* AlB3N3P (Cm, No. 8), +3% biaxial strain in the (001) plane, other dimensions held: DFT-PBEsol E_strained − E_unstrained 21.34 meV per atom, direction-averaged in-plane stress σip (positive for tension) 11.08 GPa
* GaIn3Se2S2 (R3m, No. 160), +0.8% biaxial strain in the (0001) plane: r²SCAN+D3(BJ) E_strained − E_unstrained 1.021 meV per atom, direction-averaged in-plane stress σip (positive for tension) 0.779 GPa
* NiFe7 (P-6m2, No. 187), -3% uniaxial strain along [0001]: PET-OMat-S (machine-learned potential) E_strained − E_unstrained 11.09 meV per atom, stress along the uniaxial loading direction (positive for tension) -11.84 GPa
* Ga4InSb5 (R3m, No. 160), -0.5% uniaxial strain along [0001]: DFT (LDA) E_strained − E_unstrained 0.221 meV per atom, stress along the uniaxial loading direction (positive for tension) -0.476 GPa
* Al3ScN4 (Pm-3m, No. 221), +2% uniaxial strain along [110]: DFT-PBEsol E_strained − E_unstrained 5.130 meV per atom, stress along the uniaxial loading direction (positive for tension) 8.945 GPa
* C, sheet, -1% biaxial strain in its plane: DFT (LDA) E_strained − E_unstrained 7.191 meV per atom, average in-plane stress σ2D (+ tensile, − compressive) -4.538 N/m
* SnSi5Ge6 (Cm, No. 8), +1.2% uniaxial strain along [100]: PET-OMAD-S (machine-learned potential) E_strained − E_unstrained 1.072 meV per atom, stress along the uniaxial loading direction (positive for tension) 1.334 GPa
* MoW3Se5Te3 (Pm, No. 6), +1.8% shear strain between [010] and [001]: PBE+D3(BJ) E_strained − E_unstrained 0.541 meV per atom, shear stress component 0.462 GPa